Relaxed structures from a DFT study of the aqueous cleavage of the Si-O bond of Si(CH=CH2)(CH3)2-OSiH3 (a cluster model of a silylated oxide or low-k film) by F⁻; 3 further explicit waters

They can include metastable forms and fragments. Learned potentials proposed many of the starting structures.

The reactants' complex (4 C, 1 F, 18 H, 4 O and 2 Si atoms, charge -1, singlet), relaxed in B3LYP-D4 in a continuum of water:
29
pbc="F F F"
C -2.004 -0.592 1.651
C -1.544 -1.259 0.579
Si -0.752 -0.461 -0.907
C 1.027 -0.97 -1.072
C -1.729 -0.849 -2.444
O -0.782 1.193 -0.644
Si -1.752 2.475 -1.015
F 2.733 0.255 2.16
O 1.088 -1.67 2.725
O 1.135 2.145 1.336
O 4.432 -0.183 0.264
H -1.927 0.499 1.727
H -2.477 -1.101 2.499
H -1.654 -2.354 0.571
H 1.102 -2.066 -1.171
H 1.604 -0.665 -0.186
H 1.484 -0.511 -1.964
H -2.771 -0.499 -2.359
H -1.274 -0.379 -3.33
H -1.753 -1.939 -2.611
H -1.677 2.77 -2.467
H -3.161 2.181 -0.655
H -1.27 3.642 -0.243
H 0.267 -1.441 2.26
H 1.718 -0.929 2.499
H 0.54 1.745 0.676
H 1.735 1.409 1.634
H 3.895 -0.424 -0.505
H 3.765 -0.021 0.991

The products' complex (4 C, 1 F, 18 H, 4 O and 2 Si atoms, charge -1, singlet), relaxed in B3LYP-D4 in a continuum of water:
29
pbc="F F F"
C -2.033 -1.219 0.538
C -1.329 -0.816 -0.532
Si 0.08 -1.772 -1.265
C -0.108 -2.007 -3.093
C 0.459 -3.329 -0.337
O 0.223 2.27 1.331
Si -1.302 2.331 1.845
F 1.418 -0.795 -1.087
O 1.914 4.204 1.947
O 0.872 2.132 -1.239
O 1.768 0.149 1.722
H -1.801 -2.15 1.069
H -2.873 -0.638 0.934
H -1.619 0.128 -1.013
H -0.278 -1.043 -3.599
H -0.97 -2.661 -3.303
H 0.792 -2.475 -3.525
H 1.363 -3.807 -0.747
H -0.377 -4.042 -0.429
H 0.624 -3.129 0.734
H -1.642 1.235 2.805
H -2.302 2.236 0.736
H -1.609 3.612 2.562
H 2.706 4.011 1.425
H 1.271 3.468 1.713
H 0.596 2.192 -0.278
H 1.152 1.21 -1.344
H 1.837 -0.236 0.835
H 1.168 0.941 1.595

An intermediate (4 C, 1 F, 18 H, 4 O and 2 Si atoms, charge -1, singlet), relaxed in B3LYP-D4 in a continuum of water:
29
pbc="F F F"
C -1.188 -1.063 1.972
C -0.004 -0.931 1.353
Si 0.576 0.578 0.365
C 0.845 2.191 1.306
C 1.13 0.508 -1.441
O -1.142 0.986 -0.131
Si -2.143 2.258 -0.109
F 2.34 -0.009 0.848
O 2.714 -2.285 -0.437
O -1.93 -1.242 -1.464
O 0.179 -3.156 -1.413
H -1.975 -0.306 1.882
H -1.426 -1.932 2.598
H 0.721 -1.74 1.512
H 1.83 2.248 1.792
H 0.754 3.052 0.621
H 0.072 2.315 2.083
H 0.827 -0.446 -1.9
H 2.22 0.604 -1.557
H 0.641 1.311 -2.016
H -1.57 3.455 -0.789
H -3.402 1.9 -0.819
H -2.511 2.677 1.273
H 3.015 -2.943 0.207
H 2.622 -1.443 0.079
H -2.05 -0.967 -2.384
H -1.674 -0.411 -0.983
H -0.482 -2.43 -1.39
H 1.012 -2.778 -1.055

A reactant or product on its own (4 C, 12 H, 1 O and 2 Si atoms, singlet), relaxed in B3LYP-D4 in a continuum of water:
19
pbc="F F F"
C 1.241 -2.207 -0.353
C 0.34 -1.697 0.502
Si -0.519 -0.058 0.29
C -0.169 1.046 1.75
C -2.348 -0.296 0.045
O 0.083 0.654 -1.09
Si 1.341 1.527 -1.674
H 1.537 -1.676 -1.266
H 1.724 -3.177 -0.188
H 0.091 -2.29 1.395
H -0.682 2.016 1.641
H -0.524 0.575 2.683
H 0.912 1.236 1.856
H -2.858 0.675 -0.07
H -2.552 -0.905 -0.85
H -2.788 -0.811 0.916
H 1.604 1.104 -3.071
H 1.006 2.973 -1.659
H 2.562 1.31 -0.857

A reactant or product on its own (4 C, 1 F, 9 H and 1 Si atoms, singlet), relaxed in B3LYP-D4 in a continuum of water:
15
pbc="F F F"
C 0.744 -1.5 1.669
C 0.504 -1.428 0.35
Si 0.207 0.156 -0.572
C -1.374 0.105 -1.542
C 0.352 1.651 0.515
F 1.418 0.259 -1.691
H 0.897 -2.456 2.184
H 0.798 -0.603 2.298
H 0.46 -2.37 -0.218
H -2.236 0.047 -0.857
H -1.487 1.012 -2.16
H -1.405 -0.775 -2.206
H -0.449 1.652 1.273
H 1.32 1.68 1.04
H 0.252 2.571 -0.084
